Computed values

CsCl-type RhGa was studied in HSE06 hybrid DFT, where its calculated bandgap equals 0.0 eV.
layered LiNbO₂ (uniaxial strain ∥ [11̄00]: +3%) was studied in B3PW91, where its calculated bandgap equals 2.5 eV.
BeCP2 [I-42d] was studied in HSE06 hybrid DFT, where its calculated bandgap equals 1.6 eV.
CdI₃ [C2, monoclinic] (biaxially strained by +2.4% in the (100) plane) was studied in rev-vdW-DF2, where its calculated bandgap equals 1.9 eV.
Within GGA-PBEsol, CrTi₂HfN₄ [Cmmm, orthorhombic] (uniaxial strain ∥ [010]: -0.5%) is found to have a calculated bandgap of 0.0 eV.
Within HSE06 hybrid DFT, YAuZn₂Ge [I4mm, tetragonal] (same cell size and shape as CaAuZn₂Ge) is found to have a calculated bandgap of 0.0 eV.
Within HSE06 hybrid DFT, Zr₃Ir₂PdAl₃ [P6̄2m, hexagonal] is found to have a calculated bandgap of 0.0 eV.
Within vdW-DF-cx, Ba2MgSeO6 [Fm-3m] is found to have a calculated bandgap of 0.7 eV.
Within vdW-DF-cx, CoPt2Ni8 [C2/m] (+1% biaxial strain in the (010) plane) is found to have a calculated bandgap of 0.0 eV.
LiScO2 [R-3m] was studied in HSE06 hybrid DFT, where its calculated bandgap equals 5.3 eV.
Within r2SCAN meta-GGA, Sr₂Ni₆Sn [C2/m, monoclinic] is found to have a calculated bandgap of 0.0 eV.
Within GGA-PBEsol, Sr₂MgAg₄Ga₃ [P4̄m2, tetragonal] is found to have a calculated bandgap of 0.0 eV.